At the r2SCAN meta-GGA level, a free-standing 2D crystal of Sc2SbAsSTe5 shows an alloy formation energy referenced to the corresponding Sc2Sb2STe5 and Sc2As2STe5 sheets of 6.715 meV per atom.